DFT results

tantalum tungsten molybdenum oxide (Ta2WMoO11) in R3m, no. 160, two-dimensional structure, layer count 2 by LDA => electron effective mass m* 0.57 m_e
NbAuAl in I4mm by MS0 => calculated bandgap 0.0 eV
Sc-Zr-Ir-Ag compound ScZrIrAg in F-43m, no. 216, neutral Ag on the Zr site, 32-atom simulation cell, with respect to the elemental phases by r²SCAN => energy of formation 0.6 eV
filled skutterudite Pt4BaGe12, Cu replacing Pt, on 1 of 8 sublattice sites by LDA => D(E) averaged from about 0.4 eV below to about 0.4 eV above E_F 0.473 states/eV per atom
magnesium zinc oxide (Mg3Zn4O7) in C2/m, no. 12, neutral O vacancy (next to 6 Zn), simulation box of 28 atoms by HSE06 => calculated widest DOS gap near the Fermi level E_F 2.456 eV, calculated energy of the lowest unoccupied state relative to the highest occupied state 2.456 eV
La-Pd-Al compound LaPd2Al2 in P4/nmm, no. 129, neutral Pd on the Al site (4-fold site), simulation box of 30 atoms by PBEsol => D(E) averaged from about 0.4 eV below to about 0.4 eV above E_F 0.686 states/eV per atom
Sr2Zn3O5, (010) film, about 8 Å thick (on the ordered crystal's own axes), with Cd for the outermost Zn by vdW-DF3-opt1 => IP 4.6 eV
WC-type ZrSe(11-20), 10.6 Å slab by PBEsol => work function Φ 3.5 eV
Ti-Co-Ni compound Ti4CoNi in Cmmm, no. 65 by PBEsol (remark: doubtful: it relaxed to a cell whose proportions differ from the given one's by over 8%) => D(E) averaged from about 0.4 eV below to about 0.4 eV above E_F 0.941 states/eV per atom, ΔH_mix relative to Ti2Co (I4/mmm) and Ti2Ni (I4/mmm) 1.465 meV atom⁻¹
Hf-Au-Zn compound HfAu5Zn4 in P4/mmm, no. 123 by r²SCAN => unit-cell parameter a 3.129 Å, unit cell dimension c 16.67 Å, D_calc 14.49 g/cm³, average nearest-neighbour interatomic distance 2.753 Å, shortest interatomic distance 2.731 Å
Zn5HgS3Se3 in Pm, no. 6, neutral S on the Se site (site 3 of 3), 24-atom simulation cell, with respect to the elemental phases by LDA (remark: doubtful: it includes the strain energy of another functional's geometry) => energy of formation -0.3 eV
lanthanum yttrium tin oxide (La2Y4Sn3O2) in I4/mmm, no. 139, (101) facet, 4.6 Å slab by HISS => calculated bandgap 0.0 eV